Computed values

CoPt₂Ni in Pmm2
functional: HSEsol
remark: doubtful: the cells may be in different spin or electronic states, so their differences needn't come from the stated change
net magnetization: 0.96 Bohr magnetons per atom

RhNi₅Cu₆ in P2/m, (001) surface, thickness t = 12.3 Å
functional: r2SCAN
net magnetization: 0.28 Bohr magnetons per atom

AgCuF₆ in R-3, (11-20) surface, thickness t = 7.9 Å
functional: HSE06
net magnetization: 0.00 Bohr magnetons per atom

Mg₂MnSe₃ in Imm2, (100) surface, thickness t = 6.3 Å
functional: LDA
remark: not the ground state
net magnetization: 0.83 Bohr magnetons per atom

TmCo₂Ge₂ in I4/mmm
functional: LDA+U
net magnetization: 0.37 Bohr magnetons per atom

CoPtCu in P4mm
functional: HSE06
net magnetization: 0.72 Bohr magnetons per atom

CeTiGe in P4/nmm
functional: PBEsol+SOC
net magnetization: 0.07 Bohr magnetons per atom

CrIr₃ in Pm-3m, (111) surface, thickness t = 8.7 Å
functional: mBEEF
net magnetization: 0.44 Bohr magnetons per atom

Cd4FeOTe2Se2 in C2
functional: TPSS
net magnetization: 0.40 Bohr magnetons per atom

RuCo2Ni2Al5 in Amm2, (010) surface, 8.0 Å film
functional: HSE06
net magnetization: 0.28 Bohr magnetons per atom

PdNiF₆ in R-3, (11-20) surface, thickness t = 12.3 Å
functional: PBEsol
net magnetization: 0.25 Bohr magnetons per atom

IrCo₅ in P-62m, (10-10) surface, thickness t = 15.1 Å
functional: HSE06
net magnetization: 1.76 Bohr magnetons per atom